Computed values

According to LDA, the point defect $\mathrm{As_{Se}}$ (site 2 of 3) in BaSrGeSe$_4$ in P2$_1$/m (1 in 16) (remark: doubtful: the moment doesn't fit the electron count, so bands are partly filled on this k-mesh) has a computed widest gap near the Fermi level of 1.226 eV and a computed gap between filled and empty levels of 0.000 eV.